At the mBEEF level, Cd3Pb4S3Se4 (R3m, #160) (remark: doubtful: it includes the strain energy of another functional's geometry) shows an E_form of -0.51 eV per atom.
According to PBEsol, Ag14CoIr (Cmmm, #65) has a magnetic moment per atom of 0.10 μ_B/atom.
At the HSE06+D3(BJ) level, N2S7 (P-1, #2) shows a calculated minimum direct band gap of 3.040 eV.
At the AM05 level, HNa (Fm-3m, #225) shows a calculated bandgap of 3.63 eV.
At the PBEsol level, B5NAs2Sb2 (R3m) shows an E_form of 0.40 eV per atom.
At the SCAN level, Cu2GeMnS4 (I-42m, #121) (+2% biaxial strain in the (001) plane) shows a magnetic moment per atom of 0.62 μ_B/atom.
According to r2SCAN50, C24H20Si (P-421c, #114) (-0.5% biaxial strain in the (110) plane) has a calculated minimum direct band gap of 7.645 eV.
At the r2SCAN+rVV10 level, PtSe6SnV (P3m1, #156) shows a calculated bandgap of 0.00 eV.
According to GAM, H6NaPrRu (P4/nmm, #129) has a calculated bandgap of 0.00 eV.
According to HSE06, MgYNi4 (F-43m) (+2% uniaxial strain along [110]) has a mean density of states in a window of roughly ±0.2 eV centred on EF of 0.354 states/eV per atom.
At the r²SCAN level, GaHSiSr (P3m1, #156) (-1.2% biaxial strain in the (10-10) plane) (remark: without LO-TO splitting) shows a maximum zone-center phonon frequency (no LO-TO splitting) of 1189 cm⁻¹.
At the LDA level, BeOsSi (I4mm, #107) shows a calculated minimum direct band gap of 1.462 eV.
At the LDA level, Ba2FeO6Ta (P4/mmm, #123) (remark: not the ground state; doubtful: it includes the strain energy of another functional's geometry) shows an E_form of -3.07 eV per atom.
At the r²SCAN level, chalcopyrite CuTe2Tl shows a volume per atom of 31.4 Å^3/atom.
At the r²SCAN level, Ag4AlCa5 (P4/mmm, #123) shows a C44 of 26.06 GPa, a VRH Poisson's ratio of 0.288, a polycrystalline longitudinal sound velocity of 3.930 km s⁻¹, a S-wave velocity of the polycrystalline material of 2.143 km s⁻¹ and a Debye characteristic temperature from elastic data of 242.8 K.
At the PBEsol level, TaNi (Pmma) shows a S-wave velocity of the polycrystalline material of 2.095 km s⁻¹ and a Debye characteristic temperature from elastic data of 293.0 K.
At the PBEsol level, IrPdSi (P4/nmm) (on the lattice of IrNiSi) shows a mean density of states in a window of roughly ±0.2 eV centred on EF of 0.565 states/eV per atom.
At the MACE-MPA-0 (machine-learned potential) level, BiCa2HfO6 (R3, #146) (+2% uniaxial strain along [1-100]) shows a volume per atom of 14.5 Å^3/atom.
At the SevenNet-0 (machine-learned potential) level, CdCu7S5Se3 (P3m1, #156) (remark: without LO-TO splitting) shows a maximum zone-center phonon frequency (no LO-TO splitting) of 303 cm⁻¹.
At the RPA@r2SCAN level, AlNiPb (F-43m, #216) shows an E_form of -0.09 eV per atom.
At the r²SCAN level, CoIrTi6 (I4/mmm, #139) shows a mean density of states in a window of roughly ±0.2 eV centred on EF of 1.048 states/eV per atom, a degree of spin polarisation around EF of 0.58 % and a max. atomic spin moment ms of 1.450 μ_B.
At the rev-vdW-DF2 level, Cu2Ni3Sn2 (C2/m, #12) (at 9 GPa) shows a mean density of states in a window of roughly ±0.2 eV centred on EF of 0.551 states/eV per atom.
At the r²SCAN level, SiTe2 (I4/mcm) (at 3 GPa) shows a mean density of states in a window of roughly ±0.2 eV centred on EF of 0.318 states/eV per atom.
According to PET-MAD-S 1.6+D3(BJ) (machine-learned potential), F5GaZn (Immm, #71) has an E_form of -2.73 eV per atom.
According to GLLB-SC, Ga2Se2Te (P1, #1) (-2.4% biaxial strain in the (001) plane) (remark: doubtful) has an electron effective mass m* of 0.30 mₑ.
According to HISS, B2Fe2Li (I4/mmm, #139) (on the lattice of MgFe2B2) has a calculated bandgap of 0.00 eV.
At the HSE06 level, Pb2Sn2Se3Te (P4mm) shows a calculated minimum direct band gap of 0.683 eV.
According to r2SCAN+SOC, NbV10W (P2/m, #10) (remark: doubtful: it includes the strain energy of another functional's geometry) has an energy relative to the C2/m ordering of -1.850 meV per atom.
At the rev-vdW-DF2 level, PtS8Sn2V (P2/m, #10) shows a distance from tin to the closest atom in its first coordination shell of 2.560 angstrom and a d_max from Sn to its first coordination shell of 2.576 angstrom.
According to r2SCAN+SOC, Ru4AuGa5 (P4/mmm) has a volume per atom of 14.0 Å^3/atom.
According to LDA, CsCl-type FeSi has a volume per atom of 9.9 Å^3/atom.
According to PBEsol, Ca2O6SrU (R-3, #148) has a Hill shear modulus of 47.39 GPa, an E_VRH of 122.7 GPa, a C11 of 179.3 GPa, a C12 of 82.00 GPa and a C13 of 59.58 GPa.